{"compound": "Nd2NiO4", "space_group": "#139", "method": "PBE+U", "remark": "not the ground state; doubtful", "density of states within about 0.2 eV of the Fermi energy [states/eV per atom]": 0.257, "near-EF spin polarization [%]": -29.31}
{"compound": "AuMg3", "space_group": "#187", "method": "AM05", "density of states within about 0.2 eV of the Fermi energy [states/eV per atom]": 0.345, "avg. Fermi velocity vF [10⁵ m/s]": 8.664}